Q: What does DFT-HSE06 give for Nb2MoCo in P4/mmm (remark: without LO-TO splitting)?
A: The highest phonon wavenumber at q = 0 (without LO–TO splitting) is 262 cm^-1.

Q: What does DFT-PBEsol give for trigonal AlPd2Mg6 in P-3m1 (remark: without LO-TO splitting)?
A: The highest phonon wavenumber at q = 0 (without LO–TO splitting) is 324 cm^-1.